{"formula": "BaGe₅", "sg": "Imma", "xc": "r²SCAN", "volumetric mass density [g/cm^3]": 5.81, "energy relative to the most stable decomposition products [meV atom⁻¹]": 126, "E_coh [eV/atom]": 3.76, "density of states at the Fermi energy [per eV per atom]": 0.23}
{"formula": "RbLiP", "sg": "I4/mmm", "xc": "r2SCAN+rVV10", "volumetric mass density [g/cm^3]": 2.72, "energy relative to the most stable decomposition products [meV atom⁻¹]": 96, "E_coh [eV/atom]": 2.52}
{"formula": "CsCo4P3", "sg": "P4/mmm", "xc": "PBEsol", "volumetric mass density [g/cm^3]": 6.02, "density of states at the Fermi energy [per eV per atom]": 0.50}
{"formula": "K₂In₂SiS₄", "sg": "P2₁2₁2", "xc": "r²SCAN", "volumetric mass density [g/cm^3]": 2.86, "E_coh [eV/atom]": 3.51}
{"formula": "Pd3Bi2S2", "sg": "C2/m", "xc": "r2SCAN+rVV10", "volumetric mass density [g/cm^3]": 9.14, "energy relative to the most stable decomposition products [meV atom⁻¹]": 13, "E_coh [eV/atom]": 3.90, "density of states at the Fermi energy [per eV per atom]": 0.29}
{"formula": "Li₃MgPd₂Ge₂", "sg": "R3̄m", "xc": "r²SCAN", "volumetric mass density [g/cm^3]": 5.67, "energy relative to the most stable decomposition products [meV atom⁻¹]": 39, "E_coh [eV/atom]": 3.31, "density of states at the Fermi energy [per eV per atom]": 0.37}
{"formula": "TiP", "sg": "P6̄m2", "xc": "r²SCAN", "volumetric mass density [g/cm^3]": 4.14, "E_coh [eV/atom]": 5.15, "density of states at the Fermi energy [per eV per atom]": 0.313, "experiment": "TiP (P63/mmc): density 4.08 g/cm³ (crystal or theoretical maximum density)"}
{"formula": "Au₂SO₃", "sg": "R3̄", "xc": "r²SCAN", "volumetric mass density [g/cm^3]": 6.53, "energy relative to the most stable decomposition products [meV atom⁻¹]": 243, "E_coh [eV/atom]": 3.56}
{"formula": "GeAsP", "sg": "Pmc21", "xc": "r2SCAN+rVV10", "volumetric mass density [g/cm^3]": 4.16, "energy relative to the most stable decomposition products [meV atom⁻¹]": -2, "E_coh [eV/atom]": 3.60}
{"formula": "LaSb₂O₄Cl", "sg": "P4/mmm", "xc": "r²SCAN", "volumetric mass density [g/cm^3]": 5.98, "energy relative to the most stable decomposition products [meV atom⁻¹]": 96, "E_coh [eV/atom]": 4.83}
{"formula": "VCoB2", "sg": "Pnma", "xc": "r²SCAN", "volumetric mass density [g/cm^3]": 6.43, "energy relative to the most stable decomposition products [meV atom⁻¹]": 109, "E_coh [eV/atom]": 5.94, "density of states at the Fermi energy [per eV per atom]": 0.59}
{"formula": "Cs2SiSb2", "sg": "Ibam", "xc": "r2SCAN+rVV10", "volumetric mass density [g/cm^3]": 4.24, "energy relative to the most stable decomposition products [meV atom⁻¹]": 40, "E_coh [eV/atom]": 2.85}
{"formula": "BaBeGeO₄", "sg": "Cm", "xc": "r²SCAN", "volumetric mass density [g/cm^3]": 4.65, "energy relative to the most stable decomposition products [meV atom⁻¹]": 13, "E_coh [eV/atom]": 5.64}
{"formula": "Na₃BP₂", "sg": "C2/m", "xc": "r2SCAN+rVV10", "volumetric mass density [g/cm^3]": 1.81, "energy relative to the most stable decomposition products [meV atom⁻¹]": 50, "E_coh [eV/atom]": 3.22, "experiment": "Na3BP2 (monoclinic, P21/c): density 1.696 g/cm³ (single crystal, X-ray density)"}
{"formula": "MoSeS", "sg": "R3m", "xc": "r2SCAN+rVV10", "volumetric mass density [g/cm^3]": 5.90, "energy relative to the most stable decomposition products [meV atom⁻¹]": 4, "E_coh [eV/atom]": 4.80}
{"formula": "NiAs-type TiAs", "sg": "P6₃/mmc", "xc": "r²SCAN", "volumetric mass density [g/cm^3]": 5.78, "energy relative to the most stable decomposition products [meV atom⁻¹]": 7, "E_coh [eV/atom]": 4.83, "density of states at the Fermi energy [per eV per atom]": 0.80}
{"formula": "MoCoP", "sg": "P4/nmm", "xc": "PBEsol", "volumetric mass density [g/cm^3]": 8.62, "density of states at the Fermi energy [per eV per atom]": 0.95}
{"formula": "Cs2NaScH6", "sg": "Fm-3m", "xc": "r2SCAN+rVV10", "volumetric mass density [g/cm^3]": 3.17, "energy relative to the most stable decomposition products [meV atom⁻¹]": 25, "E_coh [eV/atom]": 2.50}
{"formula": "Sc₃Be₈P₈", "sg": "C2/m", "xc": "r²SCAN", "volumetric mass density [g/cm^3]": 2.69, "energy relative to the most stable decomposition products [meV atom⁻¹]": 7, "E_coh [eV/atom]": 4.43, "density of states at the Fermi energy [per eV per atom]": 0.24}
{"formula": "NaPd₃H₂", "sg": "Cmmm", "xc": "r²SCAN", "volumetric mass density [g/cm^3]": 7.85, "energy relative to the most stable decomposition products [meV atom⁻¹]": 16, "E_coh [eV/atom]": 3.19, "density of states at the Fermi energy [per eV per atom]": 0.19}
{"formula": "Cs₂PtAt₆", "sg": "I4/mmm", "xc": "r2SCAN+rVV10", "volumetric mass density [g/cm^3]": 7.39, "energy relative to the most stable decomposition products [meV atom⁻¹]": 28}
{"formula": "LaMg₂Cd", "sg": "Fm3̄m", "xc": "PBE", "volumetric mass density [g/cm^3]": 4.92, "energy relative to the most stable decomposition products [meV atom⁻¹]": 52, "E_coh [eV/atom]": 2.18, "density of states at the Fermi energy [per eV per atom]": 0.48}
{"formula": "Sr2LuSbO6", "sg": "R-3", "xc": "r²SCAN", "volumetric mass density [g/cm^3]": 6.86, "energy relative to the most stable decomposition products [meV atom⁻¹]": -78, "E_coh [eV/atom]": 5.70, "experiment": "Sr2LuSbO6 (cubic, Fm-3m): density 6.9 g/cm³"}
{"formula": "TlAuGe₂Br₄", "sg": "I4/mcm", "xc": "r2SCAN+rVV10", "volumetric mass density [g/cm^3]": 6.53, "E_coh [eV/atom]": 2.95, "density of states at the Fermi energy [per eV per atom]": 0.011}
{"formula": "Li₂Sb", "sg": "P6̄2c", "xc": "r²SCAN", "volumetric mass density [g/cm^3]": 3.78, "energy relative to the most stable decomposition products [meV atom⁻¹]": -7, "E_coh [eV/atom]": 2.56, "density of states at the Fermi energy [per eV per atom]": 0.17, "experiment": "density 3.79 g/cm³ (Mg2Ga type, directly measured density)"}
{"formula": "Na5Mg7Ag2Sb7", "sg": "Pm", "xc": "r²SCAN", "volumetric mass density [g/cm^3]": 4.16, "energy relative to the most stable decomposition products [meV atom⁻¹]": 31, "E_coh [eV/atom]": 2.47}
{"formula": "Bi₄Br₃", "sg": "P3̄1m", "xc": "r2SCAN+rVV10", "volumetric mass density [g/cm^3]": 6.82, "E_coh [eV/atom]": 2.51, "density of states at the Fermi energy [per eV per atom]": 0.073}
{"formula": "CaRh₂Si₂", "sg": "I4/mmm", "xc": "r2SCAN+rVV10", "volumetric mass density [g/cm^3]": 6.10, "energy relative to the most stable decomposition products [meV atom⁻¹]": -122, "E_coh [eV/atom]": 5.74, "density of states at the Fermi energy [per eV per atom]": 0.28}
{"formula": "LaGeI", "sg": "R3̄m", "xc": "rev-vdW-DF2", "volumetric mass density [g/cm^3]": 5.77, "energy relative to the most stable decomposition products [meV atom⁻¹]": 15, "density of states at the Fermi energy [per eV per atom]": 0.42}
{"formula": "Pb₂OIF", "sg": "Cmme", "xc": "r²SCAN", "volumetric mass density [g/cm^3]": 7.95, "energy relative to the most stable decomposition products [meV atom⁻¹]": -41, "E_coh [eV/atom]": 3.70}
{"formula": "Ca₆Ni₂As", "sg": "P3̄m1", "xc": "r²SCAN", "volumetric mass density [g/cm^3]": 2.42, "E_coh [eV/atom]": 3.09}
{"formula": "CaMgZn4As4", "sg": "P-3m1", "xc": "r²SCAN", "volumetric mass density [g/cm^3]": 5.22, "energy relative to the most stable decomposition products [meV atom⁻¹]": 3, "E_coh [eV/atom]": 2.73}